{"compound": "rutile TiO2", "space_group": "P42/mnm", "system": "neutral Ti vacancy, 24-atom cell", "method": "DFT (PBEsol)", "mean radial shift ⟨Δr⟩ of the defect's first neighbours (negative if inward) [Å]": 0.199, "maximum displacement of a host atom from its unrelaxed position [Å]": 0.543}
{"compound": "ordered Sn0.5Ge0.5(001) slab", "space_group": "Pmma", "system": "H-terminated 12.3 Å slab", "method": "DFT (PBE)", "remark": "doubtful", "electronic density of states near the Fermi level (within about 0.2 eV) [states/eV per atom]": 0.041}
{"compound": "PtRu11", "space_group": "Pmm2", "system": "point defect Fe(Ru) (site 1 of 7), doped with 9.09% iron", "method": "WC", "electronic density of states near the Fermi level (within about 0.4 eV) [states/eV per atom]": 0.946, "spin polarization ratio near the Fermi energy [%]": 3.17, "net μ_spin per cell [Bohr magnetons]": 1.895, "largest local magnetic moment (spin contribution) [Bohr magnetons]": 2.183}
{"compound": "B4P3N", "space_group": "P-43m", "method": "DFT (PBEsol)", "remark": "doubtful: it includes the strain energy of another functional's geometry", "ΔHf [eV/atom]": -0.3}
{"compound": "beta1-ZnNi(110) slab", "system": "film thickness 11.5 Å", "method": "WC", "electronic density of states near the Fermi level (within about 0.2 eV) [states/eV per atom]": 0.414}
{"compound": "B4N3P", "space_group": "Cm", "system": "(010) surface, 6.8 Å film", "method": "HSE06@PBE", "electron affinity χ [eV]": 4.0}
{"compound": "tetragonal Al2SbBi", "space_group": "P-4m2, tetragonal", "system": "neutral aluminum-on-bismuth antisite, 32-atom simulation cell", "method": "DFT-LDA", "calculated maximum bandgap in the neighbourhood of the Fermi energy [eV]": 0.488, "calculated energy separation between the highest filled and lowest empty states [eV]": 0.000}
{"compound": "MoTiSr3O8", "space_group": "R3m", "method": "HSE06 hybrid DFT", "calculated energy band gap [eV]": 4.1}
{"compound": "sapphire (aluminum(III) oxide)", "system": "(0001) facet, film thickness 4.4 Å", "method": "DFT (PBE)", "average nearest-neighbour interatomic distance [Å]": 1.751, "height difference between the highest and lowest nuclei in the film [Å]": 2.785, "smallest interatomic separation [Å]": 1.713}
{"compound": "Ge4Si3", "space_group": "Cm", "system": "point defect Sn(Ge) (site 4 of 8), 1 out of 24", "method": "r2SCAN meta-GGA", "remark": "doubtful: it includes the strain energy of another functional's geometry", "energy of substitution [eV]": 0.4}
{"compound": "indium metal(110) slab", "space_group": "Im-3m", "system": "film thickness 7.9 Å", "method": "DFT (PBE)", "remark": "doubtful: it includes the strain energy of another functional's geometry", "γ_surf [J/m²]": 0.2, "measured": "In (I4/mmm): mean surface energy 0.674 J/m² (high temperature, near melting point)"}
{"compound": "β-gallium monoselenide", "system": "ultrathin sheet, 3 layers thick", "method": "revPBE+D3", "electron affinity χ [eV]": 3.7, "measured": "GaSe (phase not stated): electron affinity 3.35 eV"}
{"compound": "Ge3Sn3Si2", "space_group": "Cm", "method": "r2SCAN meta-GGA", "remark": "doubtful: it includes the strain energy of another functional's geometry", "ΔHf [eV/atom]": 0.2}
{"compound": "GaIn2P3(010) slab", "space_group": "Imm2", "system": "film thickness 6.1 Å", "method": "HSE06@PBE", "calculated energy band gap [eV]": 1.2}
{"compound": "MgSbSe3", "space_group": "R-3", "method": "HSE06 hybrid DFT", "calculated Eg^dir [eV]": 1.940}
{"compound": "Li4TaNb3O12", "space_group": "R3", "method": "r2SCAN meta-GGA", "remark": "doubtful", "conduction-band effective mass [m₀]": 1.32}
{"compound": "Na2H6SnO6", "space_group": "R-3", "system": "sheet, 2 layers", "method": "PBE+D3(BJ)", "energy of cleavage [J/m²]": 0.5}
{"compound": "elemental tantalum(111) slab", "space_group": "Im-3m", "system": "film thickness 5.7 Å", "method": "DFT (PBE)", "remark": "doubtful: it includes the strain energy of another functional's geometry", "γ_surf [J/m²]": 2.7, "measured": "Ta (bcc, Im-3m): mean surface energy 2.8 J/m²"}
{"compound": "1T-PtSe2", "space_group": "P-3m1", "system": "Bi substituting for Se, 1 in 18", "method": "DFT-LDA", "remark": "doubtful: the average over energy may be far from the value at the Fermi level itself, and can even change the other way", "electronic density of states near the Fermi level (within about 0.4 eV) [states/eV per atom]": 0.277}
{"compound": "tr6-calcium disilicide", "method": "DFT (PBE)", "a [Å]": 3.878, "lattice parameter c [Å]": 30.35, "calculated density [g/cm³]": 2.425, "average nearest-neighbour interatomic distance [Å]": 2.613, "smallest interatomic separation [Å]": 2.386, "measured": "a = 3.855, c = 30.6 Å (C12), density 2.5 g/cm³ (298 K)"}
{"compound": "alpha-elemental iron(111) slab", "system": "film thickness 8.1 Å", "method": "DFT (PBEsol)", "spin polarization ratio near the Fermi energy [%]": 12.31, "largest local magnetic moment (spin contribution) [Bohr magnetons]": 2.746}
{"compound": "calcium selenite", "space_group": "Pnma", "method": "DFT (PBE)", "ΔHf [eV/atom]": -1.9}
{"compound": "Cu8PdMg3", "space_group": "P-4m2", "system": "neutral point defect V(Cu) (6-fold site), pure-element reservoirs, 24-atom supercell", "method": "DFT (PBEsol)", "energy of formation [eV]": 1.2}
{"compound": "MgGeTi2O6", "space_group": "R3", "method": "DFT-LDA", "conduction-band effective mass [m₀]": 2.41}